Calculated properties

With r2SCAN meta-GGA, we obtain for Mo substituting for Ir at the Σ5 (310)[001] symmetric tilt grain boundary in IrAl with the CsCl structure (lowest-energy site, one solute atom per 0.85 nm²) a smallest Mo-Al spacing around the Mo solute of 2.68 Å, a smallest Mo-Ir spacing around the Mo solute of 2.95 Å, a Hirshfeld spin moment of the Mo solute of 0.50 Bohr magnetons and a V_Voronoi of the Mo solute of 16.0 Å^3.